(-111)-oriented monoclinic HfO<sub>2</sub> after surface hydroxylation (2.3 × 10¹⁴ terminal and 2.3 × 10¹⁴ bridging OH groups/cm²), F atom (bonded to Hf, and to Hf of the surface; one of 2 alike) of intact adsorbed HfF4, coverage 0.76 per nm² | r2SCAN+rVV10 | F-Hf bond distance 2.07 Å | r(F_ads–Hf_surf) 2.13 Å | height h above the top non-H atom of the adsorbate-free slab 0.4 Å